triclinic Sr₄Zn₃HgAs₄ [P1, triclinic] | DFT (PBEsol) | formation energy -0.76 eV per atom